Computed values

cyclic adsorbate cyclo[C(O)CCH₂CHCHCCHCH] on a Rh(100) slab
functional: rev-vdW-DF2
minimum adsorbate–surface O–Rh distance: 2.12 Å
minimum adsorbate–surface C–Rh distance: 2.02 Å
oxygen–carbon bond length in the adsorbate: 1.35 Å
maximum C–C bond distance in the adsorbate: 1.53 Å